Calculated properties

According to hybrid DFT (HSE06), a Te-for-Sb substitution (Te(Sb)) (next to 1 Ga and 3 In) in Ga2In6As5Sb3 (Pm) (1 in 6) (remark: doubtful: it includes the strain energy of another functional's geometry) has a substitution energy of 0.05 eV.